{"compound": "InAs (indium(III) arsenide)", "space_group": "#216", "system": "tellurium on an arsenic site at an antiphase domain boundary lying on (110), after shear displacement parallel to the boundary plane, starting from the ideal structure, defect charge q = +1", "method": "HSE06 on r²SCAN geometries", "remark": "not checked against measurements", "segregation energy at the site closest to the fault plane (negative = bound) [eV]": 0.252, "segregation energy at the lowest-energy site near the fault (negative = bound) [eV]": 0.000}